HfZrMnCu (F-43m, No. 216) by DFT (r2SCAN) → Hf–Cu nearest-neighbor distance 2.77 Å, Zr–Mn nearest-neighbor distance 2.77 Å
Ba3Ir4Ga4 (I-43m, No. 217) by DFT (r2SCAN) → C_abs/V of a small sphere in water (400–700 nm) 19 μm²/μm³, C_abs/V of a small sphere in water (700–1350 nm) 7.9 μm²/μm³
Y2FePt4Si3 (P-4m2) by DFT (r2SCAN) → incompressibility 165 GPa
Cm2Cu2I (P-6m2, No. 187) by r2SCAN+rVV10 → formation energy per atom -0.57 eV per atom
CH6MnN10 (P2_1/c, No. 14) by hybrid DFT (HSE06) → computed band-gap energy 4.05 eV
Mg8Rh2Pd (C2/m, No. 12) by DFT (r2SCAN) → CIE L* 79, redness (a*) 2, CIELAB yellow-blue coordinate b* 0.00, C* value in CIELAB color space 2
low-barium disilicate by DFT (r2SCAN) → CBM effective mass 0.49 m_0
K2SrCdSb2 (Pmc21) by r2SCAN+rVV10 → band gap pressure coefficient 37.9 meV/GPa, computed slope of Eg versus the natural logarithm of volume -1.02 eV, computed logarithmic volume derivative of the minimum direct bandgap -1.02 eV, bulk modulus −V(∂P/∂V) 27.0 GPa